Relaxed structures from a DFT study of Sb substituting for Si at the Σ5 (310)[001] symmetric tilt grain boundary in fluorite NiSi2

They can include metastable forms and reference structures, such as a clean host or a free molecule. Learned potentials proposed many of the starting structures, and made any amorphous part.

A slab (Ni56SbSi111), relaxed in r2SCAN with the first 26 atoms held:
168
Lattice="5.3861 8.5162 0 -5.3861 8.5162 0 0 0 37.64" pbc="T T F"
Ni -0.23 6.217 18.13
Ni -0.23 14.733 18.13
Si -4.056 10.479 18.212
Si 1.33 10.479 18.212
Si -1.439 10.577 18.234
Si 3.947 10.577 18.234
Si -1.525 4.531 19.101
Si -1.525 13.046 19.101
Si 1.354 4.805 19.171
Ni -2.628 8.946 19.198
Ni 2.758 8.946 19.198
Si 1.354 13.321 19.171
Ni -4.043 7.02 19.839
Si -1.496 6.996 19.829
Ni 1.343 7.019 19.839
Si 3.89 6.996 19.829
Si 0.082 2.97 19.974
Si 0.082 11.487 19.974
Ni -2.606 5.163 21.07
Ni 2.78 5.162 21.07
Si -3.947 8.991 21.174
Si 1.439 8.991 21.174
Si -1.452 9.127 21.224
Si 3.934 9.127 21.224
Ni 0.034 2.175 22.011
Ni 0.034 10.691 22.011
Si 2.556 4.207 6.507
Si 2.555 12.725 6.508
Si 1.259 2.431 7.278
Si 1.261 10.946 7.276
Si -0.974 3.22 7.651
Si -0.973 11.735 7.651
Si 0.852 4.914 8.06
Si 0.85 13.429 8.06
Ni -0.114 0.994 8.221
Ni -0.114 9.511 8.221
Si -4.032 7.878 8.911
Si -1.597 7.871 8.908
Si 1.354 7.878 8.911
Si 3.788 7.87 8.908
Ni -2.832 12.037 9.003
Ni 2.553 12.038 9.003
Ni -0.074 6.218 9.738
Ni -0.075 14.735 9.739
Si -4.156 10.373 9.834
Si -1.477 10.365 9.806
Si 1.23 10.373 9.834
Si 3.909 10.365 9.805
Si -1.466 4.524 10.548
Si -1.466 13.04 10.548
Si 1.226 4.482 10.594
Si 1.225 12.998 10.594
Ni -2.823 8.768 10.792
Ni 2.563 8.768 10.792
Si -1.448 7.042 11.4
Si 3.938 7.043 11.4
Si -4.187 7.05 11.441
Si 1.199 7.05 11.441
Ni -0.121 2.786 11.505
Ni -0.121 11.302 11.505
Ni -2.819 5.378 12.316
Ni 2.567 5.378 12.316
Si -4.18 9.617 12.386
Si -1.466 9.633 12.374
Si 1.206 9.617 12.387
Si 3.92 9.633 12.374
Si -1.483 3.671 13.128
Si 1.235 3.669 13.149
Si -1.483 12.187 13.128
Si 1.235 12.185 13.149
Ni -0.15 7.903 13.173
Ni -0.151 16.419 13.174
Si -1.508 6.242 14.02
Si 1.222 6.241 14.003
Si 3.878 6.242 14.02
Si 1.222 14.757 14.003
Ni -2.815 10.506 14.057
Ni 2.571 10.506 14.058
Ni -0.132 4.533 14.799
Ni -0.132 13.049 14.799
Si -4.182 8.795 14.866
Si -1.473 8.792 14.881
Si 1.205 8.795 14.866
Si 3.913 8.792 14.881
Si -1.454 2.858 15.702
Si 1.209 2.863 15.706
Ni -2.866 7.132 15.729
Ni 2.52 7.132 15.728
Si -1.454 11.374 15.702
Si 1.209 11.379 15.707
Ni -0.097 1.147 16.545
Si -1.499 5.408 16.482
Si 1.181 5.404 16.519
Ni -0.098 9.663 16.544
Si -1.499 13.924 16.482
Si 1.181 13.92 16.519
Ni -2.83 12.257 17.335
Ni 2.556 12.258 17.336
Si -1.475 7.993 17.392
Si 3.911 7.993 17.391
Si -4.136 7.938 17.601
Si 1.25 7.938 17.601
Si -4 6.662 22.08
Si 1.376 6.653 22.087
Si -1.306 6.676 22.182
Si 4.084 6.673 22.177
Si -1.331 3.991 22.708
Si 1.425 4.003 22.718
Si -1.336 12.508 22.709
Si 1.433 12.511 22.714
Ni -2.646 8.31 23.08
Ni 2.736 8.309 23.064
Ni 0.039 5.702 23.72
Si -3.999 10.031 23.744
Si 1.384 10.023 23.745
Ni 0.059 14.216 23.697
Si -1.302 10.038 23.77
Si 4.092 10.021 23.763
Si -4.013 7.397 24.649
Si 1.362 7.416 24.637
Ni -2.654 11.741 24.567
Ni 2.751 11.715 24.566
Si -1.285 7.415 24.683
Si 4.112 7.418 24.654
Ni 0.055 0.622 25.43
Si -1.29 4.856 25.42
Si 1.379 4.868 25.429
Ni 0.042 9.155 25.437
Si -1.29 13.388 25.391
Si 1.396 13.37 25.386
Si -1.306 2.318 26.291
Si 1.403 2.312 26.269
Ni -2.657 6.52 26.324
Ni 2.736 6.558 26.274
Si -1.317 10.839 26.288
Si 1.411 10.834 26.282
Ni 0.044 3.981 27.125
Si -3.995 8.264 27.126
Si -1.315 8.266 27.118
Si 1.428 8.319 27.104
Si 4.028 8.329 27.088
Ni 0.068 12.508 27.06
Ni -2.654 9.931 27.925
Si -1.307 14.154 27.934
Si -1.287 5.671 28.014
Si 1.438 5.683 28.025
Ni 2.733 10.019 27.97
Si 1.336 14.215 27.998
Ni 0.067 7.397 28.598
Ni -0.047 15.926 28.613
Si 1.443 3.095 28.842
Si -1.37 3.258 28.942
Si -1.26 11.592 28.86
Si 1.428 11.785 28.92
Ni 2.828 4.733 29.576
Ni -2.698 5.086 29.724
Si -4.005 8.978 29.729
Si -1.312 8.981 29.733
Si 4.042 9.049 29.746
Si 1.462 8.866 29.799
Ni 0.035 2.222 30.338
Ni 1.527 6.581 30.335
Ni 0.136 10.602 30.267
Si 3.918 6.64 30.37
Si -0.792 6.399 30.503
Si 0.908 14.949 30.538
Ni -2.637 7.548 30.859
Sb 0.981 4.306 31.401
